formula, system, method, remark, result
bare Mo(110), "band of the symmetric Mo-N stretch of NH bonded to two Mo and N (mixed with the skeletal bend at NH bonded to two Mo and N; one mode per cell) at the reacting site after the step N2H4 → NHNH2* + H* (N2H4 dissociates at a bond to H), 1.1 nm² cell", rev-vdW-DF2, not checked against measurements; the product may have lower forms, absolute IR intensity A per cell (E-field perpendicular to the surface) 0.2 km/mol
(101) surface of α-cristobalite SiO2 with 4.9 Q³ silanols/nm², "band of the Si-O stretch of O bonded to Hf and Si (mixed with the Hf-O stretch of O bonded to Hf and Si; one mode per cell) at the reacting site before the step O-HfCl3* + H2Se → O-HfCl2(SeH)* + HCl (earlier: HfCl4 binds at O-H and loses Cl as HCl), 1.6 nm² cell", HSE06-D3(BJ), not checked against measurements, absolute IR intensity A per cell (E-field perpendicular to the surface) 350 km/mol
"Ru(0001) with 0.25 ML of O in hcp hollows, (2×2)", "band of the symmetric C-H stretch of CH3 bonded to N (one mode per cell) at the reacting site after the step SiMe3(NMe2) → SiMe3* + NMe2*, 1.0 nm² cell", rev-vdW-DF2, not checked against measurements; the product may have lower forms, absolute IR intensity A per cell (E-field perpendicular to the surface) 11 km/mol
pristine W(110) slab, "band of the bend of CH bonded to two C and Ru (mixed with the C-C stretch of CH bonded to two C and Ru; the 4th highest in wavenumber of 6 such; 2 modes per cell) at the reacting site after the step RuCp2 → Ru(C5H5)* + C5H5*, 1.1 nm² cell", PBEsol, not checked against measurements; the product may have lower forms, absolute IR intensity A per cell (E-field perpendicular to the surface) 0.1 km/mol
bare m-HfO2(-111), "band of the symmetric N-C stretch of CH3 bonded to N (mixed with the Si-O stretch of O bonded to two Hf and Si; the higher in wavenumber of 2 such; one mode per cell) at the reacting site after the step SiMe2(NMe2)2 → SiMe2(NMe2)* + NMe2*, 1.3 nm² cell", PBEsol, "not checked against measurements; the product may have lower forms; rough, from few k-points", "infrared intensity per cell, sum of the two in-plane polarizations 13 km/mol"
pristine Ta(110) slab, "band of the C-H stretch of CH bonded to two C and Ru (5 modes per cell) at the reacting site after the step RuCp2 → Ru(C5H5)* + C5H5*, 1.2 nm² cell", PBEsol, not checked against measurements; the product may have lower forms, absolute IR intensity A per cell (E-field perpendicular to the surface) 1.6 km/mol
4H-SiC(0001):OH (1 OH per top Si), "band of the Si-O stretch of OH bonded to Mo and Si (2 modes per cell) at the reacting site after the step O-H* + MoO2Cl2 → O-MoO2Cl* + HCl, 1.0 nm² cell", PBEsol, "not checked against measurements; an idealized termination; the product may have lower forms; rough, from few k-points", "infrared intensity per cell, sum of the two in-plane polarizations 130 km/mol"
pristine Cu(111) slab, "band of the Mo-C stretch of C bonded to Mo and O (one mode per cell) at the reacting site after the step Mo(CO)6 → Mo(CO)5* + CO*, 0.9 nm² cell", PBEsol, not checked against measurements; the product may have lower forms, absolute IR intensity A per cell (E-field perpendicular to the surface) 0.1 km/mol
"(NH2 + H)/AlN(10-10) at full coverage (one NH2 atop each surface Al, one H atop each surface N)", "band of the N-H stretch of hydrogen-bonded NH bonded to three Al (one mode per cell) at the reacting site after the step N-H* + N-Hf(NH2)3* → (N)2Hf(NH2)2* + NH3 (earlier: HfCl4 binds at N-H and loses Cl as HCl, then NH3 replaces the grafted group's Cl with NH2, releasing HCl (three times)), 0.9 nm² cell", PBEsol, "not checked against measurements; the product may have lower forms; rough, from few k-points", "infrared intensity per cell, sum of the two in-plane polarizations 650 km/mol"
pristine Co(0001) slab, "band of the C-H stretch of CH bonded to two C (2 modes per cell) at the reacting site after the step aniline → NHPh* + H* (aniline dissociates at a bond to H), 0.8 nm² cell", PBEsol, not checked against measurements; the product may have lower forms, absolute IR intensity A per cell (E-field perpendicular to the surface) 0.0 km/mol
bare Rh(111), "band of the in-plane vibration of H bonded to three Rh (the lower in wavenumber of 2 such; 2 modes per cell) at the reacting site after the step H2 → H* + H* (H2 dissociates at a bond to H), 1.0 nm² cell", rev-vdW-DF2, not checked against measurements; the product may have lower forms, absolute IR intensity A per cell (E-field perpendicular to the surface) 0.0 km/mol
"hydroxylated α-Al2O3(0001), with 15.3 bridging OH per nm²", "band of the antisymmetric Al-O stretch of O bonded to three Al (one mode per cell) at the reacting site after the step O-SiMe3* + Al2Me6 → O-Al2Me5* + SiMe4 (earlier: SiMe3(NMe2) binds at O-H and loses NMe2 as HNMe2), 1.4 nm² cell", PBEsol, not checked against measurements; the product may have lower forms, absolute IR intensity A per cell (E-field perpendicular to the surface) 23 km/mol
pristine Ir(111) slab, "band of the in-plane vibration of H bonded to three Ir (the higher in wavenumber of 2 such; one mode per cell) at the reacting site before the step NMe2* + H* → HNMe2 (earlier: HNMe2 dissociates at a bond to H), 1.0 nm² cell", r²SCAN+rVV10, not checked against measurements, absolute IR intensity A per cell (E-field perpendicular to the surface) 0.3 km/mol
Ge(111) slab with a single H atom adsorbed on every top-layer atom, "band of the symmetric Mo-O stretch of O bonded to Mo (one mode per cell) at the reacting site after the step Ge-H* + MoO2Cl2 → Ge-MoO2Cl* + HCl, 1.2 nm² cell", rev-vdW-DF2, not checked against measurements; the product may have lower forms, absolute IR intensity A per cell (E-field perpendicular to the surface) 21 km/mol
otherwise hydrogen-terminated Si(110) surface, "band of the Si-H stretch of SiH3 bonded to Si (the lower in wavenumber of 2 such; 2 modes per cell) at the reacting site after the step SiH3CH3(g) → SiH3* + CH3* (at two bonded surface atoms (bare Si and bare Si)), 1.3 nm² cell", PBEsol, not checked against measurements; the product may have lower forms, absolute IR intensity A per cell (E-field perpendicular to the surface) 23 km/mol
amorphous InGaZnO4 with a surface OH density of 6.9 nm⁻², "band of the bend of OH bonded to Ga (the lower in wavenumber of 2 such; one mode per cell) at the reacting site before the step O-H* + AlMe3 → O-AlMe2* + CH4, 1.2 nm² cell", rev-vdW-DF2, "not checked against measurements; one small patch, and a learned potential made the glass", absolute IR intensity A per cell (E-field perpendicular to the surface) 6.8 km/mol